Within r²SCAN+rVV10, YbO₂H₂Cl (Pnma) (T = 300 K) is found to have a median lifetime (heat carriers along the worst direction) of 30 ps.